Calculated properties

2H-MoSe2:P (P63/mmc, [P] = 3.2×10²⁰ cm⁻³, 1% of Se sites), bulk layered compound, periodic impurities in the neutral charge state, lattice vectors from r2SCAN+rVV10 before doping, SOC off
functional: r2SCAN on r2SCAN+rVV10 geometries
remark: not checked against measurements; the mass is rough, as the band is strongly mixed
zone-folding-corrected Fermi velocity ratio v_F(doped)/v_F(undoped band): 0.89

C on Ga's site with added H near the interface of SiO2 on the polar faces of GaN, 3.7 Å into the GaN from interface 1, the Ga face, (0001), of GaN against SiO2
functional: HSE06
remark: one site in one model; the passivant doesn't stay bonded at the defect
net spin magnetic moment in charge state +2: 0.00 μ_B

amorphous indium zinc oxide with an atomic In:Zn ratio of 1:3, O atom (neighbours Zn at 1.89 Å (which has 4 O), In at 2.06 Å (4 O), In at 2.30 Å (6 O), Zn at 2.43 Å (5 O)), defect-free quenched configuration #7, spectral broadening 1 eV, measured ZnO peak used as the energy calibration standard
functional: r2SCAN with half a core hole
remark: not checked against measurements; a learned potential made the glass
maximum cross-section σ_max of the 1st of 4 O K-edge absorption peaks: 1.05 Mb
X-ray absorption cross-section σ at the 2nd of 4 O K-edge peaks: 0.87 Mb
O K-edge XANES peak cross-section (peak 3 of 4): 0.56 Mb
O K-edge XAS peak cross-section (peak 4 of 4): 0.47 Mb

cubic Y2O3 (Ia-3), Hf on Y's site next to a vacancy of O, in its lowest form at each charge
functional: HSE06
remark: not checked against measurements
algebraically smallest eigenvalue of P_ij, the elastic dipole tensor, in the -1 charge state with E_F at the valence-band edge (positive if the crystal expands): -3.5 eV
intermediate principal value of the force dipole tensor (elastic dipole, positive for dilation of the crystal) in the -1 charge state, E_F at the valence band top: 0.9 eV
maximum eigenvalue of the elastic dipole tensor P_ij for q = -1 and E_F = E_VBM (positive = expansive): 2.8 eV

Mo(110) (clean surface), C atom (bonded to H and 2 C, and to Mo of the surface) of intact adsorbed RuCp2, surface coverage 0.89 nm⁻²
functional: r2SCAN+rVV10
remark: partly dissociated, with a bond stretched by over 18%
r(C-H): 1.08 Å
shortest C-C bond distance: 1.46 Å
maximum bond distance r_max(C–C): 1.47 Å
carbon–molybdenum bond distance to the surface: 2.14 Å
z coordinate relative to the highest non-hydrogen atom of the slab without adsorbate: 2.2 Å

low-density non-crystalline InGaZnO4 (mass density 5.24 g/cm³), metal with a share of the trapped electrons at an O vacancy holding one H (charge -1; with two electrons trapped on metals)
functional: r2SCAN ΔSCF
remark: not checked against measurements; a learned potential made the glass; without the cell's charged background, about 0.2 eV higher per unit of positive charge; some sites may ionize in a larger cell; most sites are probably less stable than at charge +1
relative Zn 2p binding energy (Zn mean in the defect-free film set to zero), mean across the 3 sites with 2 O + 1 H coordination: 0.41 eV
average Zn 2p binding energy shift of the 7 Zn atoms coordinated by 3 O, with respect to the Zn average in the defect-free film: -0.18 eV

the gas-phase protolysis MoH(O)2I + H2 → MoH2(O)2 + HI
functional: ωB97X-D3(BJ)
Mo–H internuclear separation for the new bond in the first-listed product: 1.72 Å
Mayer bond index for the Mo-H bond formed in the first product: 0.94
charge on Mo in the first product from Hirshfeld population analysis: 0.86 e
H-I distance (new bond, second product): 1.61 Å
MBO of the newly formed H–I bond in product 2: 0.99

rutile GeO2 (P42/mnm), N on O's site next to a vacancy of O, charge -1, C1 symmetry, local vibrational mode: the only one
functional: RPBE at r2SCAN's lattice
remark: its lab check passed, but had no case like this
harmonic vibrational frequency: 960 cm⁻¹